Calculated properties

crystal  theory  remark  result
bimolecular oxidative-addition reaction between CoCl2(g) and N2H4(g) producing Co(NH2)2Cl2(g)  r2SCAN-D4 on a saddle from the learned potential OrbMol-v2  not checked against measurements; DFT didn't confirm this saddle  transition-state electronic energy relative to the separated reactants (quartet path, step 2 of 2) -7.0 kJ/mol; transition-state electronic energy relative to the separated reactants (sextet path) 290.4 kJ/mol
gas-phase protolysis TaH3Cp2 + HBr → TaH3CpBr + CpH  PBE0-D3(BJ) on a saddle from the learned potential OrbMol-v2  not checked against measurements; DFT didn't confirm this saddle  transition-state electronic energy relative to the separated reactants (singlet path, step 1 of 2) 96.5 kJ/mol; transition-state electronic energy relative to the separated reactants (singlet path, step 2 of 2) 137.9 kJ/mol
gas-phase proton-transfer reaction Ta(CH3)3Cl2 + N2H4 → Ta(NH2NH)(CH3)3Cl + HCl  r2SCAN-D4 on a saddle from the learned potential OrbMol-v2  not checked against measurements; DFT didn't confirm this saddle  transition-state electronic energy relative to the separated reactants (singlet path, step 1 of 2) -13.8 kJ/mol
gas-phase abstraction Pt(MeCp)(CH3)3 + Br → Pt(MeCp)(CH2)(CH3)2 + HBr  PBE0-D3(BJ) on a saddle from the learned potential OrbMol-v2  not checked against measurements; DFT didn't confirm this saddle  transition-state electronic energy relative to the separated reactants (doublet path) -13.6 kJ/mol
metathesis reaction RhF6 + Ga(CH3)3 → Rh(CH3)F5 + Ga(CH3)2F in the gas phase  PW6B95-D3(BJ) on a saddle from the learned potential OrbMol-v2  not checked against measurements; DFT didn't confirm this saddle  transition-state electronic energy relative to the separated reactants (quartet path, step 2 of 2) -258.1 kJ/mol